First-principles data

SiH₂Cl₂ on bare beta-Si₃N₄(0001), non-dissociative adsorption, θ = 0.67 nm⁻² by ωB97M-V//r2SCAN+rVV10 (remark: not checked against measurements; partly dissociated, with a bond stretched by over 18%; the surface is metastable, as it has a lower form; at best metastable, as a reacted form is lower in r2SCAN+rVV10) → adsorption energy, negative when adsorption is favourable -3.57 eV
GaN (gallium(III) nitride) (space group P6₃mc), slip by 1/3[11̄00] on the (0001) plane, glide set, 2% biaxial compressive strain in the slip plane by PBEsol on r2SCAN geometries (remark: not checked against measurements) → unstable stacking fault energy γ_usf with relaxation only normal to the slip plane 2023 mJ/m², generalized stacking fault energy (GSFE) at the end of the slip path, relaxed only normal to the fault plane 38.9 mJ/m²
fluorinated m-HfO₂(001) [7.6 bridging F nm⁻², 2.8 O nm⁻² → 2 F each], 1.05 nm^2 surface supercell by r2SCAN+rVV10 (remark: a rebuilt layer, which a real surface needn't reach; from a provisional projection; the starting surface has a lower form) → bond-averaged F-Hf ICOHP for added F atoms with Hf coordination number 1 -7.39 eV, avg. F-Hf bond order from ICOBI, added F on 1 Hf 0.88
Al (aluminium) (space group Fm3̄m), [100] tensile test at a constant confining pressure of 8 GPa, other stresses relaxed, stress and strain measured from the hydrostatically compressed state by RPBE (remark: past the first instability in r2SCAN) → tensile Cauchy stress σ at a strain of 17.5% 13.7 GPa, tensile Cauchy stress σ at a strain of 20% 15.1 GPa, tensile Cauchy stress σ at a strain of 22.5% 16.3 GPa, tensile Cauchy stress σ at a strain of 25% 17.3 GPa, tensile Cauchy stress σ at a strain of 27.5% 18.1 GPa, tensile Cauchy stress σ at a strain of 30% 18.7 GPa
the gas-phase dissociative ionization e⁻ + In(SiCl3)Cl2 → InCl2⁺ + SiCl3 + 2 e⁻ by B2GP-PLYP-D3(BJ)//ωB97X-D3(BJ) (remark: not checked against measurements) → 0 K thermochemical threshold energy 10.68 eV
the gas-phase reaction AlH2Me → AlH + CH4 by r2SCAN-D4//PBE0-D3(BJ) (remark: not checked against measurements) → enthalpy of activation, ΔH‡, at T = 298 K for one step 286.1 kJ mol⁻¹
gaseous V(NH2)4⁻, triplet, anion of: tetraamidovanadium by r2SCAN-D4//ωB97X-D3(BJ) (remark: the singlet is spin-contaminated, so the true gap is probably about twice this) → E(singlet) − E(triplet) 0.55 eV
gaseous ZrF4(NH3), name: amminetetrafluorozirconium by PBE0-D3(BJ)//ωB97X-D3(BJ) (remark: not checked against measurements; the ion is at best metastable) → VDE (anion) 0.95 eV
adsorbate-free (100) surface of Si₀.₅Ge₀.₅ with p(2×2)-ordered tilted dimers, C atom (in C2H6Al; bonded to 3 H and Al, and to Si of the surface) of reacted AlMe3 (split into C2H6Al (on Ge and Si) and CH3 (on Si)), at a coverage of 0.82/nm² by HSE06 ΔSCF on r2SCAN+rVV10 geometries (remark: not checked against measurements; one random arrangement of the alloy; other products may be lower) → C 1s CLS (reference: C bonded to 3 H and Al in TMAl gas) 0.48 eV
amorphous InGaZnO4 (cooled at 270 K/ps), O atom (bonded to 4 Zn; 3.16 Å from the defect) at interstitial H (charge -1; as a hydroxyl; nearest metals Zn at 2.5 Å, Ga at 2.6 Å, Zn at 2.6 Å, Ga at 2.8 Å and In at 2.8 Å) by r2SCAN meta-GGA (remark: such values missed their lab check; a learned potential made the glass; it may ionize in a larger cell; metals trap two of the electrons, and in HSE06 such forms are almost never as stable as charge +1) → nuclear quadrupole coupling constant C_Q of ¹⁷O -2.58 MHz, electric field gradient asymmetry parameter 0.70
isolated neutral He–Zr diatomic system, lowest potential curve found, separated-atom asymptote set to zero by scalar-relativistic MP2 (remark: not checked against measurements) → pair potential V(r) at r = 1.3 Å 5.792 eV, pair potential V(r) at r = 1.4 Å 3.723 eV, pair potential V(r) at r = 1.5 Å 2.410 eV, pair potential V(r) at r = 1.6 Å 1.601 eV, pair potential V(r) at r = 1.8 Å 0.826 eV, pair potential V(r) at r = 2 Å 0.553 eV
gaseous GeMe3(NC4H8), name: trimethyl(pyrrolidino)germane by binary-encounter-Bethe (BEB) theory on Hartree-Fock orbitals with an ωB97M-V threshold (remark: not checked against measurements) → Maxwellian EII rate coefficient at kT_e = 2 eV 7e-16 m³/s, Maxwellian EII rate coefficient at kT_e = 3 eV 4.9e-15 m³/s, Maxwellian EII rate coefficient at kT_e = 5 eV 3.1e-14 m³/s, Maxwellian EII rate coefficient at kT_e = 10 eV 1.6e-13 m³/s
elementary step Co(CH₃N(CH₃)CH₂CHN(CH₃)CH₃)_ad → Co_ad + CH₃N(CH₃)CH₂CHN(CH₃)CH₃_ad on silicon-terminated CoSi₂(111) by rev-vdW-DF2 (remark: this method puts whole depositions too far uphill) → reaction energy at infinite separation of the adsorbed species 0.27 eV
pristine Mo(110), reaction MoOCl4 → MoOCl3* + Cl* at a full inhibitor layer of aniline (bound by aniline → C6H6N* + ½ H2; 2.6 per nm²), surface cell area 1.54 nm², p = 10 Pa by transition-state theory on optB88-vdW//r2SCAN+rVV10 (remark: not checked against measurements; each molecule is taken to wait as the bound ion; from a constrained structure, not a true saddle; the adsorbed precursor is ionized, so this holds only at about one per cell; the inhibitors move aside, over an unknown barrier; the product can fall back, so it assumes a further step that takes 1 s; the top may be a constrained point on the way into the layer; with estimated vibrations) → log₁₀ of the net reaction rate per surface site (s⁻¹) at 250 °C, side reactions ignored -12.7, log₁₀ of the net reaction rate per surface site (s⁻¹) at 400 °C, side reactions ignored -7.5, log₁₀ of the net reaction rate per surface site (s⁻¹) at 550 °C, side reactions ignored -6.1
an O vacancy with added 2 F near the interface of amorphous Al2O3 on amorphous InGaZn4O7, 0.2 Å into the amorphous InGaZn4O7 from interface 2 by HSE06 hybrid DFT (remark: one site in one model; a lower structure may be missing; not checked against measurements) → E_b relative to 2 free F atoms (positive if bound), E_F at the VBM of a-InGaZn₄O₇ 5.05 eV, passivation energy gain relative to 2 free F atoms (positive = bound), for a midgap Fermi level in a-InGaZn₄O₇ 7.52 eV
dried amorphous SiO2, with strained, exposed Si and 1.4 free OH per nm², N atom (bonded to 2 C and Hf) of intact adsorbed HfCp(NMe2)3, coverage 0.69 per nm² by PBEsol ΔSCF on r2SCAN+rVV10 geometries (remark: not checked against measurements; one small patch, and a learned potential made the glass; the surface is metastable, as it has a lower form; partly dissociated, with a bond stretched by over 18%) → ΔE_B(N 1s) relative to N bound to one Hf and 2 C in gaseous (C5H5)Hf[N(CH3)2]3 1.55 eV